DFT-HSE06 run on corundum (aluminum(III) oxide), complex formed by a substitutional Cl impurity at the O site and a substitutional Cl impurity at the O site (Cl_O–Cl_O), charge +1, spin 1/2, about C1 symmetry, nucleus: Cl with 3 Al at 2.13 to 2.31 Å, part of the defect, 2.79 Å from the atom with the most spin (remark: this charge is never the stable one) finished: C_Q(³⁵Cl) = -14.0 MHz, EFG asymmetry (V_xx − V_yy)/V_zz = 0.83, integrated spin magnetization in the atom's Voronoi volume = 0.000 electrons
PBEsol on HSE06 geometries run on 4H-carborundum (P6_3mc, #186), complex formed by a substitutional Cl impurity at the C site and a substitutional vanadium impurity at the Si site, 4H polytype, charge +2, spin 1, on the quasi-cubic site of C and the quasi-cubic site of Si, about C3v symmetry, nucleus: Cl with 3 Si at 2.29 Å and 1 V at 2.35 Å, part of the defect, 2.35 Å from the atom with the most spin finished: C_Q(³⁵Cl) = 4.16 MHz, integrated spin magnetization in the atom's Voronoi volume = 0.057 electrons